{"compound": "bare Co(0001)", "system": "surface Co atom (bonded to 9 Co, and to Cl and Ge of the adsorbate; 0.1 Å above the adsorbate-free surface's top heavy atom; one of 2 alike) beside reacted GeCl4 (split into Ge (on Co) and 4 × Cl (on Co)), coverage 1.19 per nm²", "method": "PBEsol ΔSCF on r²SCAN+rVV10 geometries", "remark": "its lab check passed, but had no case like this; its calibration, in a metal, may not carry over; other products may be lower; about the mean of a spin-split line", "binding energy of the Co 2p3/2 photoemission line (zero at the Fermi level, calibrated using one measured line) [eV]": 778.15}